First-principles data

r²SCAN+D4 gives SnTl$_{2}$S$_{3}$ in C2/m a lattice parameter a of 23.240 Å, a b-axis lattice constant of 3.874 Å, a c of 7.439 Å and an angle between the a and c axes of 93.05 °.
revPBE predicts that T′-Nd<sub>2</sub>CuO<sub>4</sub> in #139 (remark: 4f levels left out) has a computed bandgap of 0.00 eV.